Simulation summary

At the PET-MAD-S 1.6 (machine-learned potential) level, α-NbPd$_3$ (+1.8% shear strain between [110] and [001]) shows a strain energy of 1.570 meV atom⁻¹ and a shear stress τ of 1.850 GPa.
According to GGA-PBEsol, tetragonal ordered Ga$_{0.25}$Al$_{0.75}$P$_{0.5}$Sb$_{0.5}$ (space group P$\bar{4}$m2, tetragonal) (+1% uniaxial strain along [001]) has a strain energy of 0.467 meV atom⁻¹ and a uniaxial stress (tension positive) of 0.623 GPa.